| compound | space group | system | functional | remark | ω_max(Γ) [cm-1] |
|---|---|---|---|---|---|
| InGaSb2 | #160 | - | PET-OMat-S (machine-learned potential) | without LO-TO splitting | 200 |
| MgZn2SeTe2 | #156 | - | r2SCAN meta-GGA | without LO-TO splitting | 292 |
| GaSc2BP4 | #6 | - | PET-OMat-S (machine-learned potential) | without LO-TO splitting | 599 |
| Ca2Rh3 | #71 | - | PET-OMat-S (machine-learned potential) | without LO-TO splitting | 234 |
| NbAg4 | #87 | - | HISS | without LO-TO splitting | 182 |
| Ga2AlP2As | #164 | at 6 GPa | MACE-MPA-0 (machine-learned potential) | without LO-TO splitting | 267 |
| Al3GaP3As | #25 | - | r2SCAN+D3(BJ)-ATM | without LO-TO splitting | 452 |
| Ge2STe | #160 | at 2 GPa | rVV10 | without LO-TO splitting | 214 |
| D022 TaPd3 | - | +2.4% uniaxial strain along [100] | HSE06 hybrid DFT | without LO-TO splitting | 215 |
| Pb2C | #119 | - | DFT-LDA | without LO-TO splitting | 563 |
| Si2CGe | #115 | -1.5% uniaxial strain along [100] | DFT (PBEsol) | without LO-TO splitting | 643 |
| Ruddlesden-Popper Ba2SnO4 | - | +2% uniaxial strain along [110], other dimensions held | DFT (PBEsol) | without LO-TO splitting | 568 |
| Be2CdHgS4 | #82 | - | PET-OMat-S+D3(BJ) (machine-learned potential) | without LO-TO splitting | 549 |
| La2Mn2O3Te2 | I4/mmm | -2.4% biaxial strain in the (100) plane, other dimensions held | MACE-MPA-0 (machine-learned potential) | without LO-TO splitting | 520 |
| GePtO4 | #109 | - | SevenNet-l3i5+D3(BJ) (machine-learned potential) | without LO-TO splitting | 769 |
| MgRuIrSn | #216 | - | DFT (PBEsol) | without LO-TO splitting | 308 |
| Ti2GeC | #160 | - | PET-OMat-S (machine-learned potential) | without LO-TO splitting | 627 |
| Ba2Sr2Zn | #123 | - | DFT (PBEsol) | without LO-TO splitting | 145 |
| Co2B | #140 | +1.6% biaxial strain in the (001) plane | r2SCAN meta-GGA | without LO-TO splitting | 504 |
| GaAl2BSb4 | #156 | - | r2SCAN meta-GGA | without LO-TO splitting | 540 |
| PtBiTe | #31 | on the lattice of PtSbTe | DFT (PBEsol) | without LO-TO splitting | 185 |
| HfRuIrAl | #216 | +1% uniaxial strain along [111] | vdW-DF2 | without LO-TO splitting | 243 |
| YPd4CuGa2 | P4/mmm | - | DFT (PBEsol) | without LO-TO splitting | 221 |
| NiAlGe | F-43m | at 4 GPa | HSE06 hybrid DFT | without LO-TO splitting | 307 |